First-principles data

TaTiV3W (space group R3m) by vdW-DF2 (remark: doubtful: it includes the strain energy of another functional's geometry) -> energy of mixing from Ta2V3W and Ti2V3W in the R-3m structure 0.437 meV/atom
rhombohedral Ta$_3$TiV$_6$W$_2$ (space group R3m, no. 160) by r2SCAN+SOC (remark: doubtful: it includes the strain energy of another functional's geometry) -> energy of mixing from Ta2V3W and Ti2V3W in the R-3m structure 0.657 meV/atom